Computed values

* Zr₅Pt₃ (space group No. 115): EAM (force field) atomic volume 21 A^3/atom
* HfZr₂Se₃Te₃ (space group No. 8): rVV10 atomic volume 29 A^3/atom
* Nb₅WPtAl (space group No. 25): DFT (r2SCAN) atomic volume 17 A^3/atom
* YNi₄GaAl₂ (space group No. 166): MACE-MPA-0 (machine-learned potential) atomic volume 15 A^3/atom
* YLuNi₂In₄ (space group No. 38): DFT (r2SCAN) atomic volume 20 A^3/atom
* Y₆AsS₅ (space group No. 12): PET-MAD-S 1.6 (machine-learned potential) atomic volume 22 A^3/atom
* Zr3TiTe8 (space group R-3m): rev-vdW-DF2 atomic volume 30 A^3/atom
* Mg₄SiGeO₈ (space group No. 26): DFT (PBEsol) atomic volume 11 A^3/atom